DFT results

r2SCAN gives AlCd3ScO6 (R3m) a density of 5.725 g/cm³, a mean distance to the nearest neighbour of 2.055 Å, a lattice constant a of 3.362 Å, a lattice constant c of 44.91 Å and a mean distance from the Cd site to its 4 nearest neighbours of 2.156 Å. optB88-vdW gives FeB (P-6m2) a density of states within about 0.2 eV of the Fermi level of 0.464 states/eV per atom and a mean Fermi velocity of 3.488 10⁵ m/s. HSE06 gives K2SrSnS4 (I-42m) (-1.5% biaxial strain in the (001) plane) a calculated band gap of 3.46 eV. HSE06 predicts that Zn2MgS3 (P3m1) (+1% (0001) biaxial strain) has a calculated band gap of 3.35 eV. OFR2 gives TiAgCu2 (Fm-3m) a density of states within about 0.2 eV of the Fermi level of 0.737 states/eV per atom and a mean Fermi velocity of 3.508 10⁵ m/s. r2SCAN+D3(BJ) gives PtSnS2TeSe (C2/m) (under uniaxial strain of +2.4% in the [010] direction) an energy relative to the unstrained cell of 4.308 meV/atom and a uniaxial stress, positive in tension of 2.401 GPa. PBEsol gives Hf2NbSi (P4/mmm) an elastic constant C13 of 98.03 GPa, an elastic constant C33 of 239.3 GPa, an elastic constant C44 of 74.31 GPa, a Drude plasma energy (mean over directions) of 4.302 eV, a Drude plasma energy (in the basal plane) of 4.660 eV and a resistivity times mean free path, ρλ (mean over directions) of 11.63 10⁻¹⁶ Ω m². HSE12s predicts that TiIr3 (Pm-3m) (on the lattice of TiNi3) has a calculated band gap of 0.00 eV. PBEsol predicts that InGa2PAs2 (P3m1) has a volume of 23.6 Å³/atom. r2SCAN predicts that IrVHf2O8 (Cmm2) (lattice parameters set to Hf2NbIrO8 values) has a mean distance to the nearest neighbour of 1.958 Å and a mean distance from the V site to its 6 nearest neighbours of 1.946 Å. rev-vdW-DF2 predicts that K6O2S (P-31m) (external pressure of 6 GPa) has a lowest optical phonon at the zone centre (negative if imaginary) of -120.8 cm⁻¹. MACE-MPA-0 (machine-learned potential) gives CsKH2 (R3m) a shear modulus (Hill average) of 8.87 GPa, a Young's modulus (Hill average) of 22.70 GPa, an elastic constant C11 of 28.56 GPa, an elastic constant C12 of 12.93 GPa, an elastic constant C13 of 8.83 GPa and an elastic constant C33 of 36.68 GPa. DD-PBE0 predicts that Al3Ga2InSb6 (Pmm2) has a calculated band gap of 0.83 eV. LDA predicts that AgTaZr (P4/nmm) has a density of states within about 0.2 eV of the Fermi level of 0.894 states/eV per atom. r2SCAN gives NiCuAg3 (Cm) (at 8 GPa) a lowest optical phonon at the zone centre (negative if imaginary) of 114.1 cm⁻¹. r2SCAN gives CoFeTaSi (F-43m) a volume of 12.4 Å³/atom.